Calculated properties

Within r2SCAN, YFe₂Ge₂ [I4/mmm] (+1.5% biaxial strain in the (001) plane) (remark: doubtful: it relaxed to a cell whose proportions differ from the given one's by over 8%) is found to have a magnetic moment per atom of 1.06 μB per atom.